Q: What does r2SCAN ΔSCF on r2SCAN+rVV10 geometries give for a C atom (bonded to 3 H and C; one of 2 alike) of intact adsorbed Ru(EtCp)2 on bare AlN(10-10) (coverage 0.59 per nm²) (remark: its lab check passed, but had no case like this; partly dissociated, with a bond stretched by over 18%)?
A: The core-level C 1s binding energy (from the vacuum level of the adsorbate-free surface, calibrated to one measured line) is 290.31 eV.

Task: estimate the PBEsol ΔSCF on r2SCAN+rVV10 geometries result for a C atom (in C2H8N, which has no bond to the surface; bonded to 3 H and N; one of 2 alike) of reacted HNMe2 (turned into C2H8N (with H from the slab, with no bond to the surface)) on anatase TiO2(001) hydroxylated to 4.7 terminal OH groups/nm² (surface coverage 0.78 nm⁻²) (remark: the real surface's full reconstruction is left out; other products may be lower).
Answer: core-level C 1s binding energy (from the vacuum level of the adsorbate-free surface, calibrated to one measured line) 292.38 eV

Q: What does HSE06 ΔSCF on r2SCAN+rVV10 geometries give for a C atom (bonded to N and 3 C; C-N 1.46 Å, C-C 1.53 to 1.54 Å) of intact adsorbed Mo(NtBu)2(NMe2)2 on amorphous Al2O3 with a surface OH density of 7.2 nm⁻² (surface coverage 0.45 nm⁻²) (remark: its lab check passed, but had no case like this; one small patch, and a learned potential made the glass; the surface is metastable, as it has a lower form; at best metastable, as a reacted form is lower; a bond of the surface opens)?
A: The core-level C 1s binding energy (from the vacuum level of the adsorbate-free surface, calibrated to one measured line) is 291.45 eV.

Q: What does HSE06 ΔSCF on r2SCAN+rVV10 geometries give for a C atom (in C2H5Zn; bonded to 3 H and C) of the adsorbed product of the step O-H* + ZnEt2 → O-ZnEt* + C2H6 on hydroxylated wurtzite ZnO(10-10) slab with surface densities of 3.0 terminal OH, 3.0 bridging OH and 3.0 H2O per nm² (surface coverage 0.75 nm⁻²) (remark: its lab check passed, but had no case like this; the product may have lower forms)?
A: The core-level C 1s binding energy (from the vacuum level of the adsorbate-free surface, calibrated to one measured line) is 289.47 eV.

Task: estimate the HSE06 ΔSCF on r2SCAN+rVV10 geometries result for a C atom (in C4H10O3P; bonded to 2 H, C and P) of reacted BuPO3H2 (split into C4H10O3P (on Hf) and H (on O)) on amorphous HfO2 with a surface OH density of 6.7 nm⁻² (surface coverage 0.42 nm⁻²) (remark: its lab check passed, but had no case like this; one small patch, and a learned potential made the glass; other products may be lower).
Answer: core-level C 1s binding energy (from the vacuum level of the adsorbate-free surface, calibrated to one measured line) 289.53 eV

Task: estimate the r2SCAN ΔSCF on r2SCAN+rVV10 geometries result for a surface C atom (bonded to H and 3 C; 0.1 Å above the adsorbate-free surface's top heavy atom) beside reacted AlMe2Cl (split into CH2AlCl (on C), CH3 (on C) and H (on C)) on clean diamond C(100)(2×1), symmetric-dimer reconstruction (surface coverage 0.99 nm⁻²) (remark: its lab check passed, but had no case like this; other products may be lower).
Answer: core-level C 1s binding energy (from the vacuum level of the adsorbate-free surface, calibrated to one measured line) 290.44 eV, core-level C 1s binding-energy shift (relative to the substrate's own line) -0.52 eV, initial-state part of the C 1s shift (relative to the substrate's own line) -0.67 eV and final-state (screening) part of the C 1s shift (relative to the substrate's own line) 0.15 eV

Task: estimate the PBEsol ΔSCF on r2SCAN+rVV10 geometries result for a C atom (bonded to 3 F and C; one of 2 alike) of intact adsorbed hexafluoroacetylacetone (enol) on pristine Cu2O(111) (surface coverage 0.81 nm⁻²) (remark: its lab check passed, but had no case like this; another termination may be more stable; the surface is metastable, as it has a lower form; includes a rearrangement of the slab; at best metastable, as a reacted form is lower; less sure, as electrons probably drifted into a level that the hole pulls down).
Answer: core-level C 1s binding energy (from the vacuum level of the adsorbate-free surface, calibrated to one measured line) 296.65 eV

Q: What does RPBE ΔSCF on r2SCAN+rVV10 geometries give for a C atom (bonded to O and 3 C; one of 4 alike) of intact adsorbed Hf(OtBu)4 on bare (0001)-oriented ruthenium surface (surface coverage 0.63 nm⁻²) (remark: its lab check passed, but had no case like this)?
A: The core-level C 1s binding energy (from the Fermi level, calibrated to one measured line) is 286.45 eV.

Q: What does r2SCAN ΔSCF on r2SCAN+rVV10 geometries give for a C atom (in C2H4; bonded to 2 H and C, and to Si of the surface; one of 2 alike) of reacted C2H4 (inserted into a surface Si-Si bond) on Si(100)(2×1) with 0.5 ML NH2 and 0.5 ML H paired on each dimer, with NH2 confined to one side of the row (surface coverage 0.85 nm⁻²) (remark: other products may be lower)?
A: The core-level C 1s binding energy (from the vacuum level of the adsorbate-free surface, calibrated to one measured line) is 288.35 eV.

Task: estimate the PBEsol ΔSCF on r2SCAN+rVV10 geometries result for a C atom (bonded to 3 H and Pt; one of 3 alike) of intact adsorbed Pt(MeCp)Me3 on bare (0001)-oriented cobalt surface (surface coverage 1.19 nm⁻²) (remark: its lab check passed, but had no case like this; at best metastable, as a reacted form is lower; the hole is probably overscreened in this small cell; a charge-transfer final state, so the main line may lie higher).
Answer: core-level C 1s binding energy (from the Fermi level, calibrated to one measured line) 284.27 eV

Q: What does PBEsol ΔSCF on r2SCAN+rVV10 geometries give for a C atom (in CHO2; bonded to H and 2 O) of reacted HCOOH (split into CHO2 (on In) and H (on O)) on adsorbate-free In2O3(111) in the bixbyite structure (surface coverage 0.56 nm⁻²) (remark: other products may be lower; less sure, as electrons probably drifted into a level that the hole pulls down)?
A: The core-level C 1s binding energy (from the vacuum level of the adsorbate-free surface, calibrated to one measured line) is 293.69 eV.

Task: estimate the r2SCAN ΔSCF on r2SCAN+rVV10 geometries result for a C atom (in C2H6In; bonded to 3 H and In; one of 2 alike) of the adsorbed product of the step O-H* + InMe3 → O-InMe2* + CH4 on Ge(100)(2×1) with 0.5 ML OH and 0.5 ML H paired on each dimer, with OH confined to one side of the row (surface coverage 0.78 nm⁻²) (remark: its lab check passed, but had no case like this; the product may have lower forms).
Answer: core-level C 1s binding energy (from the vacuum level of the adsorbate-free surface, calibrated to one measured line) 288.39 eV

Task: estimate the PBEsol ΔSCF on r2SCAN+rVV10 geometries result for a C atom (bonded to 3 H and Si; C-Si 1.87 Å) of intact adsorbed SiMe3(NMe2) on pristine (10-10) facet of β-phase Si3N4 (surface coverage 0.76 nm⁻²) (remark: its lab check passed, but had no case like this; a bond of the surface opens).
Answer: core-level C 1s binding energy (from the vacuum level of the adsorbate-free surface, calibrated to one measured line) 290.86 eV

Task: estimate the HSE06 ΔSCF on r2SCAN+rVV10 geometries result for a C atom (in C4H10AlO; bonded to 3 H and C; one of 2 alike) of reacted AlMe2(OiPr) (split into C4H10AlO (on Ga and N) and CH3 (on Ga)) on pristine GaN(10-10) (surface coverage 1.01 nm⁻²) (remark: its lab check passed, but had no case like this; other products may be lower).
Answer: core-level C 1s binding energy (from the vacuum level of the adsorbate-free surface, calibrated to one measured line) 289.69 eV

Q: What does r2SCAN ΔSCF on r2SCAN+rVV10 geometries give for a C atom (in C12H10Co2O6; bonded to 3 C and Co) of reacted dicobalt hexacarbonyl tert-butylacetylene (rearranged) on ZrO2(-111) (monoclinic, hydroxylated, bridging OH at 4.5 nm⁻²) (surface coverage 0.75 nm⁻²) (remark: its lab check passed, but had no case like this; other products may be lower)?
A: The core-level C 1s binding energy (from the vacuum level of the adsorbate-free surface, calibrated to one measured line) is 289.82 eV.

Q: What does r2SCAN ΔSCF on r2SCAN+rVV10 geometries give for a C atom (in C2H6ClO3Si; bonded to 3 H and O) of the adsorbed product of the step O-SiMe2Cl* + O3 → O-SiMeCl(OOOMe)* (earlier: SiMe2Cl2 binds at O-H and loses Cl as HCl) on (101) face of alpha-cristobalite SiO2 carrying 4.9 hydroxyls per square nanometre as single silanols (surface coverage 0.61 nm⁻²) (remark: its lab check passed, but had no case like this; the product may have lower forms)?
A: The core-level C 1s binding energy (from the vacuum level of the adsorbate-free surface, calibrated to one measured line) is 292.29 eV.